First-principles data

Within r2SCAN+U, FeMo$_2$O$_8$Tl(101) surface (space group Pnma) is found to have an E$_{vac}$ − E$_{VBM}$ of 7.06 eV.
Within DD-RSH-CAM, CMgN$_2$ (space group R$\bar{3}$m) is found to have a computed bandgap difference (lowest direct − fundamental, DD-RSH-CAM) of 0.57 eV.
Zr4N5 (space group I4/m) was studied in phonons alone in PBEsol, at 300 K, where its electron mean free path at 300 K equals 4.7 nm.
Within r²SCAN, Ag$_4$O$_4$Si (space group P4$_2$/n) is found to have a computed VBM–CBM gap of 0.97 eV.
Within r²SCAN, ordered In$_{0.75}$Ga$_{0.25}$P (space group P$\bar{4}$3m) is found to have a G-modulus of 38 GPa and a Young modulus of 98 GPa.
delafossite AlCuO$_2$ (space group R$\bar{3}$m) (temperature: 300, carriers: electrons, doping: 19) was studied in r²SCAN, where its ratio of the maximum n-type power factor along the best axis to the worst-axis power factor at the same carrier concentration (AMSET, 300 K) equals 2.9, its maximum figure of merit zT under electron doping at 300 K using an assumed lattice thermal conductivity equals 0.15, its deformation potential Ξ of the conduction band equals 7.0 eV, its ε$_∞$ (AMSET input) equals 5.3 and its static relative permittivity supplied to AMSET equals 9.1.
Within r²SCAN, Hf$_3$N$_2$Ta (space group Cmcm) is found to have an energy width of the hyperbolic regime of 0.00 eV, a chroma of 6, a CIE L* of 70.7, an a* (+ red, − green) of 4, a yellowness (b*) of -5 and a lowest principal plasma energy of 3.28 eV.
Au$_2$Pb$_2$Pd (space group R$\bar{3}$m) was studied in r²SCAN, where its G-modulus equals 12 GPa and its Young modulus equals 34 GPa.